Simulation summary

BeMgN4PY (I-4, #82)
functional: hybrid DFT (HSE06)
calculated smallest direct band-gap energy Eg,dir: 4.97 eV
calculated energy gap including spin-orbit interaction: 4.73 eV

Pt3GaSi5 (Imm2), dilute P solute
functional: DFT (r2SCAN)
solution energy of P: 0.69 eV
phosphorus solution energy E_sol at saturation: 1.37 eV
P solute misfit volume ΔV: 1.0 Å^3
excess of the dissolution enthalpy at saturation over its element-referenced value: 0.67 eV